Computed values

Within r2SCAN, SrCaZnSi3 (Fmmm) is found to have a reflection dip wavelength λ_dip of 610 nm and a reflectivity at the dip of 27 %.
YCu3Te3 (R-3) was studied in r2SCAN, where its r2SCAN Eg w/o SOC equals 0.89 eV. Experimentally, YCu3Te3 (trigonal, P-3) has a band gap of 0.72 eV (thermal gap from conductivity).
Mo1 O3 (Cmcm) was studied in r2SCAN shifted to the HSE06 gap, where its na(589 nm) equals 2.46, its nb(589 nm) equals 2.25 and its refractive index for 589 nm light polarised parallel to the c-axis equals 2.53. Experimentally, Mo1 O3 (Pnma) has a refractive index of 2.3.
Within r2SCAN+rVV10, NaAg2PSe4 (I-42m) is found to have a ⟨q_Bader⟩(Na) of 0.89 e, a ⟨q_Bader⟩(Ag) of 0.33 e, a ⟨q_Bader⟩(P) of 0.54 e and a ⟨q_Bader⟩(Se) of -0.52 e.